Calculated properties

According to HSE06 ΔSCF on r2SCAN geometries, a Mg$_\text{C}$-Ge$_\text{C}$ pair in carbon (Fd$\bar{3}$m, No. 227) (charge 0, atom: C with 3 C at 1.48 to 1.63 Å, 1 Mg at 1.83 Å and 1 Ge at 2.33 Å, 1.8 Å from the defect) (remark: such values missed their lab check; one k-point can split like atoms by about 0.3 eV) has a core-level C 1s binding-energy shift (relative to the perfect crystal) of -1.89 eV.
At the hybrid DFT (HSE06) level, a Ti$_\text{Hf}$-Ba$_\text{Hf}$ pair in m-hafnium(IV) oxide (charge -3, spin 1/2, about C1 symmetry, nucleus: O with 3 Hf at 2.13 to 2.23 Å and 1 Ti at 2.24 Å, 2.24 Å from the atom with the most spin) shows a principal ¹⁷O hyperfine value (smallest in size) of 0.03 MHz, a principal ¹⁷O hyperfine value (middle in size) of -0.47 MHz, a principal ¹⁷O hyperfine value (largest in size) of -6.13 MHz and a core-polarization part of the isotropic ¹⁷O hyperfine coupling of 0.51 MHz.
At the r2SCAN+rVV10 level, the band of the symmetric Zn-C stretch of CH3 bonded to two Zn (one mode per cell) at the reacting site after the step AlMe2* → AlMe* + Me* (earlier: AlMe3 monomer dissociates at its bond to Me) on bare amorphous InGaZnO4 (1.2 nm² cell) (remark: one small patch, and a learned potential made the glass; the product may have lower forms) shows a mean length of the stretching bonds of 2.067 Å and a Cartesian force constant between the bond's two atoms (along the bond) of 5.4 eV/Å².
At the hybrid DFT (HSE06) level, Hf on Al's site next to a vacancy of Al in alpha-Al2O3 (R-3c) (charge -3, spin 1/2, about C1 symmetry, nucleus: O with 3 Al at 1.81 to 1.93 Å and 1 Hf at 2.15 Å, 2.15 Å from the atom with the most spin) shows a principal ¹⁷O hyperfine value (smallest in size) of -5.09 MHz, a principal ¹⁷O hyperfine value (middle in size) of 6.24 MHz, a principal ¹⁷O hyperfine value (largest in size) of 7.58 MHz and a core-polarization part of the isotropic ¹⁷O hyperfine coupling of 1.34 MHz.
According to LAK on r2SCAN geometries, a Zn atom (bonded to 4 O; 3.99 Å from the defect) at an O vacancy (charge +2; the missing O was bonded to 1 In and 2 Ga; nearest metals Ga at 2.1 Å, Ga at 2.2 Å, In at 2.8 Å, In at 3.4 Å and In at 3.5 Å) in amorphous In-Ga-Zn oxide (In:Ga:Zn = 3:1:1) (remark: such values missed their lab check; a learned potential made the glass) has a quadrupole coupling C_Q of ⁶⁷Zn of -11.2 MHz.
According to binary-encounter-Bethe (BEB) theory on Hartree-Fock orbitals with an ωB97M-V threshold, gaseous SeEtF (name: ethylfluoroselenium) (remark: this method missed its lab check) has a peak total electron-impact ionization cross section of 9.97 Å².
At the G0W0@ωB97X-D3(BJ)//ωB97X-D3(BJ) level, gaseous SbCl3(PMe3) (name: trichloro(trimethylphosphine)antimony) (remark: not checked against measurements) shows a binding energy of occupied level 2 (counted from the highest, with levels of like energy grouped) of 10.0 eV, a binding energy of occupied level 3 (counted from the highest, with levels of like energy grouped) of 10.9 eV, a binding energy of occupied level 4 (counted from the highest, with levels of like energy grouped) of 11.1 eV, a binding energy of occupied level 5 (counted from the highest, with levels of like energy grouped) of 12.2 eV, a binding energy of occupied level 6 (counted from the highest, with levels of like energy grouped) of 12.7 eV and a binding energy of occupied level 7 (counted from the highest, with levels of like energy grouped) of 13.3 eV.
At the ωB97M-V//ωB97X-D3(BJ) level, the gas-phase dissociation ScCl2(OSiMe3)⁺ → ScCl(OSiMe3) + Cl⁺ (remark: not checked against measurements) shows a dissociation energy at 0 K of 8.88 eV.